Simulation summary

## theta-Al2O3 in C2/m, Hf on Al's site next to Mg on Al's site, charge +1, spin 1/2, on the Al site with 6 O at a mean 1.93 Å and the Al site with 6 O at a mean 1.93 Å, about C1 symmetry, nucleus: O with 3 Al at 1.77 to 1.87 Å, 2.6 Å from the atom with the most spin
r2SCAN on HSE06 geometries results
remark: HSE06, which gave the structure, may spread the hole too far; in a test radical the isotropic part was over 25% off the all-electron value
isotropic ¹⁷O hyperfine coupling a: -14.9 MHz
axial ¹⁷O hyperfine coupling b (A∥ = a + 2b): -14.1 MHz

## rutile (TiO2), molybdenum at the titanium position, charge 0, spin 1, about C2h symmetry, nucleus: O with 2 Ti at 1.96 to 1.97 Å and 1 Mo at 1.99 Å, 1.99 Å from the atom with the most spin, mean of 2 alike
HSE results
isotropic ¹⁷O hyperfine coupling a: 3.10 MHz
axial ¹⁷O hyperfine coupling b (A∥ = a + 2b): -1.88 MHz
quadrupole coupling eQVzz/h of ¹⁷O: 1.83 MHz
field-gradient asymmetry η: 0.87
net spin on the atom (in its Voronoi cell): 0.030 electrons
net s spin on the atom (in its PAW sphere): -0.001 electrons

## HfSiO4 in I4_1/amd, #141, defect pair of titanium at the hafnium position and phosphorus at the silicon position, charge -3, spin 1, about C1 symmetry, nucleus: O with 1 Si at 1.61 Å, 1 Hf at 2.06 Å and 1 Ti at 2.24 Å, 2.24 Å from the atom with the most spin
DD-PBE0 on HSE06 geometries results
isotropic ¹⁷O hyperfine coupling a: -3.09 MHz
axial ¹⁷O hyperfine coupling b (A∥ = a + 2b): -0.84 MHz
quadrupole coupling eQVzz/h of ¹⁷O: -3.54 MHz
net spin on the atom (in its Voronoi cell): 0.023 electrons

## monoclinic ZrO2 in P21/c, N on O's site next to Y on Zr's site, charge -1, spin 1/2, on the O site with 4 Zr at a mean 2.21 Å, about C1 symmetry, nucleus: O with 3 Zr at 2.05 to 2.17 Å, 2.85 Å from the atom with the most spin
DD-PBE0 on HSE06 geometries results
remark: this charge is never the stable one
isotropic ¹⁷O hyperfine coupling a: -6.56 MHz
axial ¹⁷O hyperfine coupling b (A∥ = a + 2b): -5.02 MHz
quadrupole coupling eQVzz/h of ¹⁷O: -0.60 MHz
net spin on the atom (in its Voronoi cell): 0.029 electrons

## monoclinic HfO2 in P21/c, Nb on Hf's site next to interstitial F, charge -1, spin 1/2, about C1 symmetry, nucleus: O with 1 Nb at 2.02 Å and 2 Hf at 2.08 to 2.13 Å, 2.02 Å from the atom with the most spin
HSE results
isotropic ¹⁷O hyperfine coupling a: 3.38 MHz
axial ¹⁷O hyperfine coupling b (A∥ = a + 2b): -3.48 MHz
quadrupole coupling eQVzz/h of ¹⁷O: -2.16 MHz
field-gradient asymmetry η: 0.41
net spin on the atom (in its Voronoi cell): 0.022 electrons

## β-Ga2O3 in C2/m, #12, defect pair of a gallium vacancy and beryllium at the gallium position, charge -1, spin 1/2, on the Ga site with 4 O at a mean 1.84 Å and the Ga site with 6 O at a mean 2.00 Å, about C1 symmetry, nucleus: O with 1 O at 1.30 Å and 1 Ga at 2.20 Å, with the most spin
r2SCAN on HSE06 geometries results
remark: this charge is never the stable one; the ground state is unsure; in a test radical the isotropic part was over 25% off the all-electron value
isotropic ¹⁷O hyperfine coupling a: -69.3 MHz
axial ¹⁷O hyperfine coupling b (A∥ = a + 2b): -86.9 MHz

## MgO in Fm-3m, #225, zirconium at the magnesium position, charge 0, spin 1, about D4h symmetry, nucleus: O with 6 Mg at 2.08 to 2.12 Å, 4.73 Å from the atom with the most spin, mean of 8 alike
HSE results
isotropic ¹⁷O hyperfine coupling a: -0.49 MHz
axial ¹⁷O hyperfine coupling b (A∥ = a + 2b): -0.13 MHz
quadrupole coupling eQVzz/h of ¹⁷O: 0.31 MHz
field-gradient asymmetry η: 0.07
net spin on the atom (in its Voronoi cell): 0.001 electrons

## alpha-quartz SiO2 in P3_221, #154, defect pair of sulfur at the oxygen position and boron at the silicon position, charge +2, spin 1/2, about C1 symmetry, nucleus: O with 1 S at 1.58 Å and 1 Si at 1.74 Å, 1.58 Å from the atom with the most spin
HSE results
isotropic ¹⁷O hyperfine coupling a: -23.0 MHz
axial ¹⁷O hyperfine coupling b (A∥ = a + 2b): -33.2 MHz
quadrupole coupling eQVzz/h of ¹⁷O: -9.67 MHz
field-gradient asymmetry η: 0.21
net spin on the atom (in its Voronoi cell): 0.181 electrons
net s spin on the atom (in its PAW sphere): 0.004 electrons